Q: What does r2SCAN meta-GGA give for the potassium lead vanadium oxide KPbVO5 (C2/c)?
A: The formation energy is -1.94 eV per atom.

Task: estimate the r2SCAN+U result for NaCo(SO4)F·2H2O (P2_1/m).
Answer: quadrupole coupling size (Co) 103 MHz, highest NQR line (Co) 21.8 MHz, field gradient Vzz (S) -1.85 ×10²¹ V/m², field gradient's asymmetry (S) 0.36, quadrupole coupling size (S) 3.10 MHz and highest NQR line (S) 1.58 MHz

Task: estimate the r2SCAN meta-GGA result for LaY2Co (Cmcm).
Answer: formation energy 0.00 eV per atom

Task: estimate the HSE06 hybrid DFT result for CH5SeSBr3 (P1).
Answer: calculated band gap 0.93 eV

Q: What does r2SCAN meta-GGA give for the zirconium gallium telluride Zr6GaTe (I4/mmm)?
A: The states at Fermi level with spin-orbit coupling is 1.05 per eV per atom.

Task: estimate the r2SCAN+rVV10 result for tin-119 Mössbauer spectra of Tl2SnSeS (P2_1/m).
Answer: isomer shift against CaSnO3 or SnO2 (Sn) 2.63 mm/s, quadrupole splitting (Sn) 1.06 mm/s, field gradient Vzz (Sn) -12.8 ×10²¹ V/m² and field gradient's asymmetry (Sn) 0.12

Q: What does r2SCAN meta-GGA give for 12L-perovskite Ba4CeIr3O12?
A: The magnetisation is 0.032 T and the spin polarisation at Fermi level is -37 %.

Q: What does r2SCAN+rVV10 give for the cesium molybdenum selenide CsMo3Se3 (P6_3/m)?
A: The formation energy is -0.86 eV per atom.

Q: What does r2SCAN+rVV10 give for the potassium gadolinium telluride KGdTe2 (R-3m)?
A: The shear modulus is 19.7 GPa, the Young's modulus is 48.9 GPa, the Poisson ratio is 0.24, the density is 5.28 g/cm³, the hydrostatic bulk modulus is 31.2 GPa and the universal anisotropy index is 0.93.

Task: estimate the r2SCAN meta-GGA result for Ni2Cu3Zn4 (C2/m).
Answer: interband ε2 (3 eV) 11 and interband ε2 (5 eV) 8.0

Task: estimate the r2SCAN meta-GGA result for TaNb6W (P4/mmm).
Answer: states at the Fermi level 1.20 per eV per atom

Q: What does r2SCAN shifted to the HSE06 gap give for TlSrIO6 (P-31c)?
A: The refractive index at 589 nm (across c) is 1.95 and the refractive index at 589 nm (along c) is 1.85.